Simulation summary

Within vdW-DF-cx, a neutral Ca vacancy (V(Ca)) in CaRhZn in C2/m (36-atom cell, from the pure elements) (remark: doubtful: it includes the strain energy of another functional's geometry) is found to have a ΔEf of 2.11 eV. Within r2SCAN+SOC, a neutral Ru vacancy (V(Ru)) (next to 6 Hf and 6 Ru) in HfWRuC in P6̄m2 (32-atom cell, from the pure elements) is found to have a ΔEf of 2.36 eV. Neutral antisite Rh on the Pt sublattice (Rh(Pt)) in YRhPtSi₂ in I4̄m2 (25-atom cell, from the pure elements) was studied in SevenNet-l3i5 (machine-learned potential), where its ΔEf equals -0.34 eV. Within HSE06+D3(BJ), neutral antisite Si on the Ge sublattice (Si(Ge)) (site 2 of 2) in ordered Ge₀.₇₅Si₀.₂₅C in P6̄m2 (32-atom cell, from the pure elements) (remark: doubtful: it includes the strain energy of another functional's geometry) is found to have a ΔEf of -1.09 eV. A neutral Al-on-As antisite (site 2 of 3) in Al6PAs5 in Cm (36-atom cell, from the pure elements) was studied in rSCAN (remark: doubtful: it includes the strain energy of another functional's geometry), where its ΔEf equals 4.22 eV. Neutral antisite Ta on the Ti sublattice (Ta(Ti)) (site 2 of 2) in Ti₂Nb₃Ta₂C₇ in Cm (42-atom cell, from the pure elements) was studied in vdW-DF-cx (remark: doubtful: it includes the strain energy of another functional's geometry), where its ΔEf equals 0.60 eV. Neutral antisite Ge on the Se sublattice (Ge(Se)) (3-fold site) in Ge₇SSe₂Te₄ in Cm (42-atom cell, from the pure elements) was studied in PBEsol, where its ΔEf equals 1.66 eV. Within PBEsol, neutral antisite Si on the Ni sublattice (Si(Ni)) (site 3 of 4) in TaNi₉Si₂ in P4/mmm (48-atom cell, from the pure elements) is found to have a ΔEf of 0.54 eV. Neutral antisite Fe on the Cr sublattice (Fe(Cr)) in Mn₂Cr₃FeO₈ in R3̄m (28-atom cell, from the pure elements) was studied in HSE06 (remark: doubtful: it includes the strain energy of another functional's geometry), where its ΔEf equals 1.67 eV. Within SevenNet-0 (machine-learned potential), a neutral native Si interstitial (Siᵢ) in ordered CaPd₂Ge₁.₅Si₀.₅ in P4̄m2 (30-atom cell, from the pure elements) is found to have a ΔEf of 1.15 eV. A neutral S vacancy (site 2 of 2) in Pb7S3Se4 in C2/m (28-atom cell, from the pure elements) was studied in PBEsol (remark: doubtful: it relaxed to a cell whose proportions differ from the given one's by over 8%), where its ΔEf equals 2.15 eV. Within HSE06, a neutral Si vacancy (site 1 of 7) in SiGe in P1 (28-atom cell, Ge-rich) (remark: doubtful: it includes the strain energy of another functional's geometry) is found to have a ΔEf of 3.41 eV. Within TM, a neutral Ca-on-Pt antisite (next to 6 Ca and 3 Ge) in CaPtGe in P31m (27-atom cell, from the pure elements) (remark: doubtful: it includes the strain energy of another functional's geometry) is found to have a ΔEf of 2.82 eV. Within r2SCAN+D4, a neutral Cs vacancy (V(Cs)) in vacancy-ordered double perovskite Cs₂TeBr₆ in Fm3̄m (36-atom cell, from the pure elements) (remark: doubtful: the cell's symmetry or starting geometry may have kept it from a lower structure) is found to have a ΔEf of 5.20 eV. Neutral antisite Rh on the Y sublattice (Rh(Y)) (site 1 of 2) in MgY₃Ir₂RhZn₂ in Amm2 (36-atom cell, from the pure elements) was studied in r2SCAN, where its ΔEf equals 2.67 eV. A neutral Hf-on-Cu antisite in Hf3AuCu2Zn3 in P31m (27-atom cell, from the pure elements) was studied in PBEsol, where its ΔEf equals 2.45 eV.